Simulation summary

1. bare Mo(110) versus methylated amorphous SiO2 (a model of SiOCH), with 2.8 Si-CH3 and 1.4 OH per nm², initial uptake of MoCl5 after the inhibitor pyridine (100 Pa; a layer with a one-molecule gap in each cell wherever it stays), precursor pressure at the surface 10 Pa: transition-state theory on rev-vdW-DF2//r2SCAN+rVV10 (no better than guessing on published processes) (remark: this method missed its lab check on sticking probabilities; first steps on ideal surfaces, not a film's selectivity; one patch of a glass that a learned potential made; the slab may have a lower form; this approach missed its lab check on selectivity; uptake on Mo(110) may be too high) log10 of the uptake rate ratio of Mo(110) to SiOCH at 250 °C 4.2, log10 of the uptake rate ratio of Mo(110) to SiOCH at 400 °C 4.2